Computed values

compound	symmetry	system	method	remark	result
LaNiGa3	I4mm	-	GGA-PBEsol	-	DOS within ~0.4 eV of E_F 0.501 states/eV per atom
Nb2V3Fe	R-3m	Mo substituting for Fe, 1 in 4	DFT-LDA	-	DOS within ~0.4 eV of E_F 0.946 states/eV per atom
Zr5NbAu2	P-4m2	-	revTPSS	-	DOS within ~0.4 eV of E_F 0.923 states/eV per atom
Sc2Pt4AlSi3	P-4m2	neutral Sc interstitial, 40-atom cell	MS-PBEl	-	DOS within ~0.4 eV of E_F 0.497 states/eV per atom
Co2B	I4/mcm	Zn_Co, 1 in 16	GGA-PBEsol	-	DOS within ~0.4 eV of E_F 1.004 states/eV per atom; spin polarization near the Fermi level -41.52 %; total spin moment per cell 12.06 Bohr magnetons; largest local magnetic moment (spin contribution) 1.159 Bohr magnetons
Ru2CoCu	P-6m2	neutral Ru-on-Cu antisite, 36-atom cell	r²SCAN	-	DOS within ~0.4 eV of E_F 0.976 states/eV per atom; spin polarization near the Fermi level 13.04 %; largest local magnetic moment (spin contribution) 1.982 Bohr magnetons
Fe8Co2Ni5Pt	Fmm2	close pair	GGA-PBEsol	-	DOS within ~0.4 eV of E_F 1.030 states/eV per atom; spin polarization near the Fermi level -23.18 %; total spin moment per cell 54.14 Bohr magnetons; largest local magnetic moment (spin contribution) 2.631 Bohr magnetons; defect pairing energy (negative when pairing is favourable) 0.060 eV
AgCu3Al12	Fmmm	Pd_Cu (next to 4 Ag and 8 Al), 1 in 6	TM	-	DOS within ~0.4 eV of E_F 0.302 states/eV per atom
La2Cu2GeSn	P-6m2	neutral V_La, 24-atom cell	GGA-PBEsol	doubtful	DOS within ~0.4 eV of E_F 0.562 states/eV per atom
Y4AsPSe2	P2/m	-	MS1	-	DOS within ~0.4 eV of E_F 0.307 states/eV per atom
MgIrP	P21/c	Pt_Ir, 1 in 8	HSE	-	DOS within ~0.4 eV of E_F 0.160 states/eV per atom
Au2AgSn	P4/mmm	neutral V_Au, 32-atom cell	LDA (VWN)	-	DOS within ~0.4 eV of E_F 0.318 states/eV per atom
MnTe2	Cmcm	Cr_Mn, 1 in 8	r2SCAN+rVV10	-	DOS within ~0.4 eV of E_F 0.331 states/eV per atom; spin polarization near the Fermi level -8.47 %; total spin moment per cell 0.701 Bohr magnetons; largest local magnetic moment (spin contribution) 3.657 Bohr magnetons
Sc4ZrO	P-1	neutral He_i, 36-atom cell	HSE	-	DOS within ~0.4 eV of E_F 0.721 states/eV per atom
PdAgF4	C2/c	-	AM05	-	DOS within ~0.4 eV of E_F 0.539 states/eV per atom
Co3Ni4Al7	P4mm	-	HSE	-	DOS within ~0.4 eV of E_F 0.244 states/eV per atom
Ti7VSi8	Pmmm	-	HSE	-	DOS within ~0.4 eV of E_F 0.450 states/eV per atom
Ti3Ta2NbRu6	I4mm	neutral V_Ru (site 1 of 3), 24-atom cell	r2SCAN+SOC	-	DOS within ~0.4 eV of E_F 0.692 states/eV per atom
Ti2TaRu6Al3	P-3m1	neutral Ru vacancy (next to 4 Al and 4 Ti), 36-atom cell	GGA-PBEsol	-	DOS within ~0.4 eV of E_F 0.611 states/eV per atom
V5S4	I4/m	Ni_V (7-fold site), 1 in 15	HSE	-	DOS within ~0.4 eV of E_F 0.349 states/eV per atom
SnGe6	Imm2	-	TM	-	DOS within ~0.4 eV of E_F 0.051 states/eV per atom
TaNbMo2Se8	Cm	-	r2SCAN+D3(BJ)	-	DOS within ~0.4 eV of E_F 0.505 states/eV per atom; ΔH_mix relative to TaMoSe4 (C2/m) and NbMoSe4 (C2/m) 0.028 meV/atom
Nb3Te4	P63/m	Ca_Nb, 1 in 12	HSE	-	DOS within ~0.4 eV of E_F 0.261 states/eV per atom
Nb4Mo3Cr	P4/mmm	vanadium incorporated on the niobium sublattice (8-fold site), 1 in 16	GGA-PBEsol	-	DOS within ~0.4 eV of E_F 0.784 states/eV per atom
La2PdCu3As4	P-4m2	neutral O_i, 30-atom cell	HISS	-	DOS within ~0.4 eV of E_F 0.209 states/eV per atom
Ti4Ta3CrN6	C2/m	-	GGA-PBEsol	-	DOS within ~0.4 eV of E_F 0.487 states/eV per atom; ΔH_mix relative to Ti2Cr2N3 (I4/mmm) and Ti2Ta2N3 (I4/mmm) 8.809 meV/atom
Cu3AsS4	P-43m	W substituting for As, 1 in 4	r²SCAN	-	DOS within ~0.4 eV of E_F 0.239 states/eV per atom
Sc3Pt2Sn3	P31m	-	HSE	-	DOS within ~0.4 eV of E_F 0.354 states/eV per atom
HfPd2P2	P-3m1	-	DFT-LDA	-	DOS within ~0.4 eV of E_F 0.550 states/eV per atom
SrCaGa4	F-43m	Na substituting for Sr, 12.5% Na	r2SCAN+rVV10	doubtful: the k-mesh, or the interpolation on it, may be too coarse	DOS within ~0.4 eV of E_F 0.484 states/eV per atom
Ca2ZrPt3Ge4	P-4m2	neutral V_Pt (5-fold site), 30-atom cell	OFR2	-	DOS within ~0.4 eV of E_F 0.450 states/eV per atom
La3Y2Sn3	P63/mcm	neutral Y_i, 32-atom cell	r²SCAN	-	DOS within ~0.4 eV of E_F 0.869 states/eV per atom